DFT results

Na2MgI4 (Cmmm) was studied in PET-OMAD-S+D3(BJ) (machine-learned potential), where its enthalpy of formation equals -1.5 eV/atom.

Within DFT-PBEsol, MnPt2Sb (I4/mmm) (on the lattice of MnRh2Sb) is found to have a D(E) averaged from about 0.2 eV below to about 0.2 eV above EF of 0.635 states/eV per atom, a Fermi-surface average of vF of 3.748 10⁵ m/s, a spin polarization near EF of 9.30 %, a largest atomic spin magnetic moment of 3.592 Bohr magnetons, a magnetocrystalline anisotropy per atom (positive favours an easy axis over an easy plane) of -1.017 meV atom⁻¹ and a MAE density (easy axis if positive) of -10.96 MJ/m³.

Within HSEsol, EuCa6 (R-3) is found to have a magnetic moment per atom of 1.2 μB/atom.

PbSn4Se5 (R-3m) was studied in DFT-r2SCAN, where its enthalpy of formation equals -0.5 eV/atom.

Within DFT-PBEsol, IrPd7 (Fm-3m) is found to have a D(E) averaged from about 0.2 eV below to about 0.2 eV above EF of 1.766 states/eV per atom, a Voigt–Reuss–Hill shear modulus of 70.24 GPa, an isotropic Young's modulus in the Voigt–Reuss–Hill (VRH) scheme of 191.0 GPa, an elastic modulus C11 of 279.9 GPa, an elastic modulus C12 of 200.1 GPa and an elastic modulus C44 of 102.5 GPa.

TlGeS3 (P-31m) was studied in rev-vdW-DF2, where its enthalpy of formation equals -0.3 eV/atom.

Within DFT-HSE06, barium lithium orthosilicate (I-42m) ((100) plane strained biaxially by -2%) is found to have a strong optical absorption onset E_onset at 10 μm⁻¹ of 7.697 eV, a reflectivity at 589 nm of 6.867 %, a real part of the complex refractive index at 589 nm of 1.710, a 589 nm extinction coefficient of 0.000, a real part of the complex refractive index at 193 nm of 1.941 and a 193 nm extinction coefficient of 0.000.

Co2SSe2 (R-3m) was studied in rev-vdW-DF2, where its D(E) averaged from about 0.2 eV below to about 0.2 eV above EF equals 0.727 states/eV per atom.

CoNi5Si3 (I-4m2) was studied in DFT-r2SCAN, where its K0 equals 190 GPa.

Within HSE06+D3(BJ), C14H8S6 (P21/c) (at 2 GPa) (remark: without LO-TO splitting) is found to have a highest optical phonon frequency at Γ of 3317 cm^-1.

L12 Ni3Ge (Pm-3m) (at 9 GPa) was studied in PET-OMat-S (machine-learned potential), where its average volume per atom equals 11 Å³/atom.

MnReIr8 (P4/m) (120° spiral magnetic order) was studied in BLYP (remark: doubtful), where its energy relative to the ferromagnetically initialized state equals 8.274 meV per Mn atom.